First-principles data

Task: estimate the RPBE result for the (110) surface of MnPdHg (I4mm) (slab: large).
Answer: adsorption energy of O by RPBE 0.90 eV

Q: What does RPBE give for the (11-1) facet of monoclinic vanadium sulfide V₅S₈ (C2/m, monoclinic) (remark: relaxed again into space group P-1)?
A: The adsorption energy of O by RPBE is 0.39 eV, the adsorption energy of CO by RPBE is -0.44 eV and the adsorption energy of O less that of CO by RPBE is 0.82 eV.

Task: estimate the RPBE result for the (0001) surface of Hg2Nb8N7 (P-3m1) (slab: large).
Answer: adsorption energy of O by RPBE 2.30 eV

Q: What does RPBE give for the (110) facet of cubic cobalt iron silicide Co₂FeSi (F-43m, cubic)?
A: The adsorption energy of O by RPBE is -0.12 eV, the adsorption energy of C by RPBE is 1.59 eV and the adsorption energy of C less that of O by RPBE is 1.70 eV.

Q: What does RPBE give for the (0001) facet of trigonal TaPd₆Cu₂ intermetallic (P-31m, trigonal) (slab: large)?
A: The adsorption energy of O by RPBE is 1.90 eV, the adsorption energy of OH by RPBE is 0.81 eV and the adsorption energy of O less that of OH by RPBE is 1.09 eV.

Q: What does RPBE give for the (001) surface of Pd2Cu10AgAu11 (P4/mmm) (slab: large)?
A: The adsorption energy of O by RPBE is 2.73 eV, the adsorption energy of OOH by RPBE is 4.28 eV and the adsorption energy of O less that of OOH by RPBE is -1.55 eV.

Task: estimate the RPBE result for the (112) facet of tetragonal PtCdZn₂ intermetallic (I4/mmm, tetragonal) (slab: large).
Answer: adsorption energy of O by RPBE 0.32 eV, adsorption energy of CO by RPBE -0.64 eV and adsorption energy of O less that of CO by RPBE 0.97 eV

Q: What does RPBE give for the (111) facet of L12 MnPt₃?
A: The adsorption energy of O by RPBE is 0.97 eV, the adsorption energy of CO by RPBE is -1.42 eV and the adsorption energy of O less that of CO by RPBE is 2.39 eV.

Q: What does RPBE give for the (001) facet of monoclinic FeNi₂ intermetallic (P2/m, monoclinic) (slab: large)?
A: The adsorption energy of O by RPBE is 0.33 eV.

Task: estimate the RPBE result for the (0001) facet of hexagonal sodium tantalum tungsten nitride Na₂TaW₅N₈ (P-6m2, hexagonal).
Answer: adsorption energy of O by RPBE 1.35 eV

Q: What does RPBE give for the (310) facet of orthorhombic Fe₂PN₃ (Cmc2₁, orthorhombic)?
A: The adsorption energy of O by RPBE is -0.42 eV, the adsorption energy of CO by RPBE is -0.90 eV and the adsorption energy of O less that of CO by RPBE is 0.49 eV.

Task: estimate the RPBE result for the (0001) facet of rhombohedral platinum selenide Pt₂Se₃ (R-3m, rhombohedral).
Answer: adsorption energy of O by RPBE 2.45 eV, adsorption energy of OH by RPBE 1.98 eV and adsorption energy of O less that of OH by RPBE 0.47 eV

Task: estimate the RPBE result for the (010) facet of orthorhombic iron boride FeB (Cmcm, orthorhombic) (slab: large).
Answer: adsorption energy of O by RPBE -0.01 eV

Task: estimate the RPBE result for the (0001) surface of Pr4Ni25 (P63/mmc).
Answer: adsorption energy of O by RPBE 0.25 eV, adsorption energy of C by RPBE 2.00 eV and adsorption energy of C less that of O by RPBE 1.75 eV

Q: What does RPBE give for the (0001) facet of trigonal LiNi₅Sn₃ intermetallic (P3m1, trigonal)?
A: The adsorption energy of O by RPBE is 0.89 eV, the adsorption energy of CO by RPBE is -1.16 eV and the adsorption energy of O less that of CO by RPBE is 2.05 eV.

Q: What does RPBE give for the (110) surface of FeCo3Ga2 (P4/mmm)?
A: The adsorption energy of O by RPBE is -0.11 eV.

Q: What does RPBE give for the (001) facet of orthorhombic LiCu₃ intermetallic (Pmmn, orthorhombic) (remark: relaxed again to a volume 9% larger than its try's)?
A: The adsorption energy of O by RPBE is -0.08 eV, the adsorption energy of CO by RPBE is -0.63 eV and the adsorption energy of O less that of CO by RPBE is 0.55 eV.

Task: estimate the RPBE result for the (001) facet of monoclinic Mn₃Rh₄Pd₂Ga₂Ge (P2₁/m, monoclinic) (slab: large).
Answer: adsorption energy of O by RPBE 0.89 eV, adsorption energy of CO by RPBE -0.79 eV and adsorption energy of O less that of CO by RPBE 1.68 eV

Q: What does RPBE give for the (110) facet of tetragonal nickel phosphide Ni₃P (I-4, tetragonal)?
A: The adsorption energy of O by RPBE is 1.00 eV, the adsorption energy of C by RPBE is 2.94 eV and the adsorption energy of C less that of O by RPBE is 1.94 eV.

Q: What does RPBE give for the (001) surface of Fe3Ga2 (C2/m) (slab: large)?
A: The adsorption energy of O by RPBE is -0.15 eV.

Q: What does RPBE give for the (001) surface of Pd2Cu8AgAu13 (Cmm2) (slab: large)?
A: The adsorption energy of O by RPBE is 2.60 eV, the adsorption energy of OOH by RPBE is 4.30 eV and the adsorption energy of O less that of OOH by RPBE is -1.70 eV.

Task: estimate the RPBE result for the (201) facet of tetragonal NaRh₂Sn₂ intermetallic (P4/mbm, tetragonal).
Answer: adsorption energy of O by RPBE 0.50 eV, adsorption energy of CO by RPBE -1.76 eV and adsorption energy of O less that of CO by RPBE 2.26 eV

Q: What does RPBE give for the (001) facet of tetragonal titanium nickel copper hydride TiNi₁₅Cu₁₄H₁₆ (P4, tetragonal)?
A: The adsorption energy of O by RPBE is -0.29 eV, the adsorption energy of CO by RPBE is -0.97 eV and the adsorption energy of O less that of CO by RPBE is 0.68 eV.

Task: estimate the RPBE result for the (010) facet of orthorhombic calcium lanthanum germanide CaLaGe₃ (Cmcm, orthorhombic).
Answer: adsorption energy of O by RPBE -0.82 eV

Q: What does RPBE give for the (0001) surface of Pd2Pt5Hg2Bi4Te2 (R-3m)?
A: The adsorption energy of O by RPBE is 2.22 eV, the adsorption energy of OOH by RPBE is 4.09 eV and the adsorption energy of O less that of OOH by RPBE is -1.87 eV.

Q: What does RPBE give for the (112) facet of tetragonal Pd₄Au₃In intermetallic (P4/mmm, tetragonal)?
A: The adsorption energy of O by RPBE is 1.80 eV, the adsorption energy of OH by RPBE is 0.80 eV and the adsorption energy of O less that of OH by RPBE is 1.00 eV.